Simulation summary

Within r²SCAN, a (101̄4) slab of Sc₂SiS (R3̄m) is found to have an adsorption energy of whole NH3 in r2SCAN of -0.97 eV.
Gd₄C₂Cl₅ (Immm) was studied in r²SCAN, where its net moment equals 0.00 μB per atom.
Within PET-MAD, Nb₂Ti₃B₆ (Cmmm) (temperature: 1600) is found to have a difference between the largest and the smallest expansion along the cell's axes, from 300 K to 1600 K, in dynamics under a universal potential of 0.5 10⁻⁶/K.
Within the study of adsorption in HSE06+D4 (starting from r2SCAN's structures), a (111) slab of IrNiSi (F4̄3m) is found to have an adsorption energy of CO by HSE06+D4 of -2.04 eV.
pyrite-type CdS₂ was studied in HSE06, where its theoretical band gap equals 2.20 eV.
The (213) surface of HgO (I4/mmm) was studied in r²SCAN, where its ionization potential equals 6.02 eV.
Ti₅BaO₁₁ (P2₁/c) was studied in HSE06, where its theoretical band gap equals 4.38 eV.
Ga₂MgAs₂ (R3̄m) was studied in r²SCAN, where its bulk modulus equals 66 GPa.